Calculated properties

| Crystal | System | Method | Remark | Calculated reaction energy of the conversion reaction [eV] |
|---|---|---|---|---|
| clean anatase TiO2(101) | reaction Ti* + TaCl5(g) → [1 Ta in Ti's place, with 1 Cl adsorbed]* + TiCl4(g) at a top Ti atom (originally bonded to 5 O), 1.55 nm² cell | rev-vdW-DF2//r²SCAN+rVV10 | not checked against measurements | -1.02 |